DFT results

Mo(110) with one threefold-site O atom per two top-layer Mo atoms (2×1 periodicity), surface Mo atom (bonded to O and 10 Mo, and to N of the adsorbate; 1.0 Å below the adsorbate-free surface's top heavy atom) beside reacted N2O (split into N2 (on Mo) and O (on Mo)), θ = 0.89 nm⁻² by PBEsol ΔSCF on r2SCAN+rVV10 geometries (remark: other products may be lower) => binding energy of the Mo 3d5/2 photoemission line (zero at the Fermi level, calibrated using one measured line) 228.03 eV, Mo 3d5/2 chemical shift referenced to the substrate's own Mo 3d5/2 line 0.13 eV